Calculations on AgAlSiTe4 (No. 82) (+1.6% [001] uniaxial strain) with DFT-LDA yield a conduction-band effective mass of 0.50 mₑ.
With TASK, we obtain for H2CdF4 (No. 12) (external pressure of 7.5 GPa) a conduction-band effective mass of 0.56 mₑ.
Calculations on Li3ClI2 (Imm2) with r²SCAN (remark: doubtful) yield a conduction-band effective mass of 0.42 mₑ.
Calculations on TiSiC2 (P63mc) (+1.5% uniaxial strain along [11-20]) with r²SCAN yield a conduction-band effective mass of 0.69 mₑ.
Calculations on Cd3Be2Se5 (No. 44) with GGA-PBEsol yield a conduction-band effective mass of 0.13 mₑ.
Calculations on Na2SiN2 (No. 12) (constrained to the Na2CN2 lattice) with GGA-PBEsol yield a conduction-band effective mass of 0.28 mₑ.
Calculations on Li4CuCl5 (No. 160) with MGGAC yield a conduction-band effective mass of 0.58 mₑ.
Calculations on SiSSe (No. 14) with DFT-LDA yield a conduction-band effective mass of 0.70 mₑ.
With HSE, we obtain for LuAlH6 (No. 166) (external pressure of 8 GPa) (remark: doubtful) a conduction-band effective mass of 0.28 mₑ.
Calculations on SrPb2Te3 (No. 164) with GGA-PBEsol yield a conduction-band effective mass of 0.16 mₑ.
With GGA-PBEsol, we obtain for Zn6SSeTe4 (No. 8) a conduction-band effective mass of 0.19 mₑ.
With r2SCAN+D3(BJ), we obtain for 1T-PtS2 a conduction-band effective mass of 0.30 mₑ.
With r²SCAN, we obtain for Ba2Sr2Se3Te (No. 47) ((001) biaxial strain, ε = -1%) (remark: doubtful) a conduction-band effective mass of 0.39 mₑ.
With r2SCAN+D3(BJ), we obtain for HfZrSeO5 (No. 6) (-1.5% [010] uniaxial strain) a conduction-band effective mass of 0.55 mₑ.
Calculations on MgPb4SSe4 (No. 87) ((001) biaxial strain, ε = -1%) with SG4 yield a conduction-band effective mass of 0.19 mₑ.
Calculations on Pb5GeO8 (No. 2) ((001) biaxial strain, ε = +2%) with rev-vdW-DF2 yield a conduction-band effective mass of 1.51 mₑ.
Calculations on Cu3AgCd2Si2Se8 (C2) with r²SCAN yield a conduction-band effective mass of 0.11 mₑ.
Calculations on ScF3 (No. 194) (constrained to the YF3 lattice) with GGA-PBEsol (remark: doubtful) yield a conduction-band effective mass of 4.09 mₑ.
Calculations on Sb2Ga3As5 (Imm2) with revTPSS yield a conduction-band effective mass of 0.18 mₑ.
With TASK, we obtain for SrO (Pm-3m) a conduction-band effective mass of 0.54 mₑ. When SrO (Fm-3m) is measured, the electron mass is 0.77 m_e (polaron, Hall mobility).
Calculations on ordered SrSe0.25Te0.75 (No. 65) (under uniaxial strain of +2.4% in the [100] direction, other dimensions fixed) with PBEsol+D3 (remark: doubtful) yield a conduction-band effective mass of 0.37 mₑ.
With GGA-PBEsol, we obtain for Tl2Rb2TeSe (No. 15) a conduction-band effective mass of 0.44 mₑ.
Calculations on Sb3TeS2 (No. 164) with r2SCAN+D3(BJ) yield a conduction-band effective mass of 0.19 mₑ.
With optB88-vdW, we obtain for C6H12N2Te4Sn (No. 15) a conduction-band effective mass of 1.86 mₑ.